* InAl3P4 (P-43m), interstitial H, an ordered alloy: DD-RSH-CAM distance between H and its nearest neighbor P in the +1 charge state 1.43 Å, distance between H and its nearest neighbor Al in the -1 charge state 1.90 Å